Calculated properties

Crystal & Space group & Functional & Compression modulus [GPa] \\
\hline
orthorhombic CdIrAl2 & #63 & PET-MAD-S 1.6 (machine-learned potential) & 103 \\
BaIrGa2 & P63/mmc & DFT (PBEsol) & 73 \\
rhombohedral Hf2PtNiSi2 & #160 & PET-OMat-S+D3(BJ) (machine-learned potential) & 176 \\
monoclinic RbKLiAs & #11 & DFT (PBEsol) & 17 \\
orthorhombic HfZr2TiN2 & #38 & DFT (PBEsol) & 197 \\
monoclinic Au5In2 & #15 & DFT (PBEsol) & 117 \\
Cd5HgTe6 & P31m & PET-OMAD-S (machine-learned potential) & 40 \\
monoclinic Hf5ZrZn2P2 & #8 & PET-OMAD-S (machine-learned potential) & 119 \\
Cr3Si-type V3Ni & - & DFT (PBEsol) & 218 \\
monoclinic Ca3Ni2Ga4 & #12 & PET-OMat-S (machine-learned potential) & 54 \\
tetragonal HfZrTi2As2 & #107 & DFT (PBEsol) & 152 \\
Rb3K5Pd4S4Se4 & P1 & MACE-MPA-0+D3(BJ) (machine-learned potential) & 31 \\
rhombohedral SrMgBiI & #166 & SevenNet-0+D3(BJ) (machine-learned potential) & 17 \\
tetragonal LaIr2Al2 & #129 & DFT (PBEsol) & 141 \\
orthorhombic Ir4Cu3Pd & #21 & hybrid DFT (HSE06) & 263 \\
orthorhombic Mg6Sn5Bi & #71 & PET-OMat-S (machine-learned potential) & 44 \\